Task: estimate the r2SCAN result for a neutral oxygen vacancy (V(O)) (site 1 of 4) in Ti₂SrBaO₆ (space group P4mm, no. 99) (30-atom host supercell) (remark: doubtful: the moment doesn't fit the electron count, so bands are partly filled on this k-mesh).
Answer: M_tot per cell 1.707 μB and max. atomic spin moment ms 0.213 μB

Q: What does WC give for a gallium atom occupying a germanium lattice site (Ga(Ge)) in alpha-quartz GeO₂ (space group P3₁21, no. 152) (16.7% Ga substitution)?
A: The M_tot per cell is 1 μB.

Q: What does HSE06 give for Nb substituting for Te in Fe2TeO6 (space group P42/mnm) (1 in 4) (remark: not the ground state)?
A: The M_tot per cell is 27 μB and the max. atomic spin moment ms is 4.043 μB.

Q: What does r2SCAN give for a phosphorus atom occupying a sulfur lattice site (P(S)) in ordered PbS₀.₅Se₀.₅ (space group R3̄m, no. 166) (25% P substitution) (remark: doubtful)?
A: The M_tot per cell is 0.231 μB and the max. atomic spin moment ms is 0.033 μB.

Q: What does LDA give for a neutral strontium vacancy (V(Sr)) in ZrSrN₂ (space group R3̄m, no. 166) (28-atom host supercell) (remark: doubtful: the moment doesn't fit the electron count, so bands are partly filled on this k-mesh)?
A: The M_tot per cell is 1.294 μB and the max. atomic spin moment ms is 0.103 μB.

Task: estimate the r2SCAN result for an antimony atom occupying a silicon lattice site (Sb(Si)) (site 2 of 2) in alpha-Si₃N₄ (1 out of 12).
Answer: M_tot per cell 1 μB and max. atomic spin moment ms 0.231 μB

Q: What does PBE give for a neutral arsenic vacancy (V(As)) in AuCa₂As (space group Immm, no. 71) (-3% biaxial strain in the (110) plane of the ordered structure, 32-atom supercell) (remark: doubtful)?
A: The M_tot per cell is 0.258 μB and the max. atomic spin moment ms is 0.005 μB.

Q: What does PBE give for a neutral silicon vacancy (V(Si)) (site 1 of 4) in ordered Sn₀.₂Si₀.₈C (space group R3m, no. 160) (30-atom host supercell) (remark: doubtful: the moment doesn't fit the electron count, so bands are partly filled on this k-mesh)?
A: The M_tot per cell is 0.743 μB and the max. atomic spin moment ms is 0.117 μB.

Task: estimate the LDA result for C substituting for N (next to 3 In and 3 Sc) in Sc3InN4 (space group R-3m) (1 in 16) (remark: doubtful).
Answer: M_tot per cell 0.000 μB and max. atomic spin moment ms 0.000 μB

Q: What does r2SCAN give for the neutral lithium interstitial (Liᵢ) in MnNaO₂ (space group P1̄, no. 2) (24-atom host supercell)?
A: The M_tot per cell is 0.924 μB and the max. atomic spin moment ms is 4.112 μB.

Task: estimate the PBEsol result for an indium atom occupying a silicon lattice site (In(Si)) in SnHf₂SiO₈ (space group I4̄m2, no. 119) (1 out of 4).
Answer: M_tot per cell 0.989 μB and max. atomic spin moment ms 0.087 μB

Q: What does PBEsol give for a titanium atom occupying a gallium lattice site (Ti(Ga)) (site 3 of 6) in Ga₃AsSb₂ (space group Pm, no. 6) (1 out of 12) (remark: doubtful: the moment doesn't fit the electron count, so bands are partly filled on this k-mesh)?
A: The M_tot per cell is 0.778 μB and the max. atomic spin moment ms is 0.501 μB.

Task: estimate the PBEsol result for an arsenic atom occupying a selenium lattice site (As(Se)) (site 2 of 2) in a sheet of Al₆Te₂SSe₃ (1 out of 9).
Answer: M_tot per cell 1 μB and max. atomic spin moment ms 0.170 μB

Q: What does PBE give for a bismuth atom occupying a silicon lattice site (Bi(Si)) in Si₂N₂O (space group Cmc2₁, no. 36) (25% Bi substitution)?
A: The M_tot per cell is 1 μB and the max. atomic spin moment ms is 0.165 μB.

Task: estimate the PBEsol result for neutral antisite copper on the aluminum sublattice (Cu(Al)) in delafossite AlCuO₂ (space group R3̄m, no. 166) (+0.8% biaxial strain in the (0001) plane, 28-atom supercell).
Answer: M_tot per cell 2 μB and max. atomic spin moment ms 0.748 μB

Q: What does r2SCAN+D3(BJ) give for a neutral aluminum vacancy (V(Al)) (site 1 of 3) in Al₃TiO₆ (space group R3, no. 146) (40-atom host supercell)?
A: The M_tot per cell is 1 μB and the max. atomic spin moment ms is 0.219 μB.

Q: What does PBE+D3(BJ) give for a cadmium atom occupying a gallium lattice site (Cd(Ga)) (site 1 of 2) in GaSe (space group P6̄m2, no. 187) (1 out of 16) (remark: doubtful: the moment doesn't fit the electron count, so bands are partly filled on this k-mesh)?
A: The M_tot per cell is 0.549 μB and the max. atomic spin moment ms is 0.039 μB.

Task: estimate the r2SCAN result for a nitrogen atom occupying an oxygen lattice site (N(O)) (next to 1 Hf and 1 Sn) in SnHfO₄ (space group Pmma, no. 51) (12.5% N substitution).
Answer: M_tot per cell 1 μB and max. atomic spin moment ms 0.678 μB

Task: estimate the LDA result for a tin atom occupying a gallium lattice site (Sn(Ga)) in Al₃GaP₂As₂ (space group Pm, no. 6) (1 out of 4) (remark: doubtful).
Answer: M_tot per cell 0.000 μB and max. atomic spin moment ms 0.000 μB

Q: What does LDA give for an antimony atom occupying a tin lattice site (Sb(Sn)) in SnHfS₄ (space group P3m1, no. 156) (25% Sb substitution) (remark: doubtful)?
A: The M_tot per cell is 0.001 μB and the max. atomic spin moment ms is 0.000 μB.

Task: estimate the PBE+D3(BJ) result for Si substituting for N (next to 3 Al and 1 In) in InAlN2 (space group Cm) (under +1% of biaxial strain in the (10-10) plane (on the ordered crystal's own axes), 1 in 16).
Answer: M_tot per cell 1 μB and max. atomic spin moment ms 0.170 μB

Q: What does PBE give for a neutral boron vacancy (V(B)) (next to 5 B and 1 C) in rhombohedral B₄C (space group R3̄m, no. 166) (30-atom host supercell) (remark: doubtful)?
A: The M_tot per cell is 0.363 μB and the max. atomic spin moment ms is 0.019 μB.

Task: estimate the PBEsol result for Sb substituting for Se (site 3 of 5) in a sheet of Sn3SSe5 (1 in 15) (remark: doubtful).
Answer: M_tot per cell 1 μB

Task: estimate the vdW-DF-C09 result for an arsenic atom occupying a selenium lattice site (As(Se)) in rock-salt SrSe (1 out of 16).
Answer: M_tot per cell 1 μB and max. atomic spin moment ms 0.531 μB